| formula | space group | functional | diffusion Monte Carlo correction to the cohesive energy [eV per atom] |
|---|---|---|---|
| 1T-Sc2CCl2 | P-3m1 | diffusion Monte Carlo on cohesion (with LDA's fixed nodes, against r²SCAN+rVV10) | -0.28 |
| RbSb | P21/c | diffusion Monte Carlo on cohesion (with LDA's fixed nodes, against r²SCAN+rVV10) | -0.12 |
| SrBe3O4 | P-62c | diffusion Monte Carlo on cohesion (with LDA's fixed nodes, against r²SCAN) | -0.18 |
| alpha-selenium dioxide | - | diffusion Monte Carlo on cohesion (with LDA's fixed nodes, against r²SCAN+rVV10) | -0.23 |
| Na2Zr(PO4)2 | P-3 | diffusion Monte Carlo on cohesion (with LDA's fixed nodes, against r²SCAN) | -0.03 |
| LiAlTe2 (lithium aluminum telluride) | No. 122 | diffusion Monte Carlo on cohesion (with LDA's fixed nodes, against r²SCAN) | 0.13 |
| orthorhombic AsCa3N | - | diffusion Monte Carlo on cohesion (with LDA's fixed nodes, against r²SCAN) | -0.22 |
| NH4Br | P-43m | diffusion Monte Carlo on cohesion (with LDA's fixed nodes, against r²SCAN+rVV10) | 0.02 |
| I2O18Te3Zr | No. 147 | diffusion Monte Carlo on cohesion (with LDA's fixed nodes, against r²SCAN) | -0.30 |
| Ba2ISb | No. 225 | diffusion Monte Carlo on cohesion (with LDA's fixed nodes, against r²SCAN) | -0.01 |
| Mg3SbN | Pm-3m | diffusion Monte Carlo on cohesion (with LDA's fixed nodes, against r²SCAN) | -0.13 |
| Cl6IP | No. 113 | diffusion Monte Carlo on cohesion (with LDA's fixed nodes, against r²SCAN+rVV10) | -0.19 |